Task: estimate the strained cells' levels (r2SCAN, without spin-orbit coupling) result for Mg4GeSi in #166.
Answer: deformation potential constant for holes 3.0 eV

Task: estimate the strained cells' levels (r2SCAN, without spin-orbit coupling) result for Sn2SiSe6 in C2/c.
Answer: deformation potential constant for holes 1.4 eV

Q: What does strained cells' levels (r2SCAN, without spin-orbit coupling) give for TeSe in P1?
A: The deformation potential constant for holes is 2.7 eV.

Q: What does strained cells' levels (r2SCAN, without spin-orbit coupling) give for CuZn2GaTe4 in #121?
A: The deformation potential constant for holes is 2.1 eV.

Q: What does strained cells' levels (r2SCAN, without spin-orbit coupling) give for BaNb8O14 in #55?
A: The deformation potential constant for holes is 1.1 eV.

Task: estimate the strained cells' levels (r2SCAN, without spin-orbit coupling) result for MgZn2Se3 in Cc.
Answer: deformation potential constant for holes 1.8 eV

Q: What does strained cells' levels (r2SCAN, without spin-orbit coupling) give for GeSeS in I212121 (temperature: 900, bands: hse06, carriers: holes, doping: 19)?
A: The deformation potential constant for holes is 1.3 eV.

Task: estimate the strained cells' levels (r2SCAN, without spin-orbit coupling) result for Ba3TaSb3O in #62.
Answer: deformation potential constant for holes 1.3 eV